## BaHfIr6Si4 (P6/mmm)
DFT (PBEsol) results
atomic volume: 16.2 Å^3/atom

## Al$_{2}$BiLaO$_{6}$ (P4/mmm)
SevenNet-l3i5+D3(BJ) (machine-learned potential) results
atomic volume: 10.8 Å^3/atom

## Pb2CaWO6 (Fm-3m)
DFT (PBEsol) results
atomic volume: 14.2 Å^3/atom

## Cu2NbN2Br (P-6m2)
PET-MAD-S 1.6 (machine-learned potential) results
atomic volume: 13.0 Å^3/atom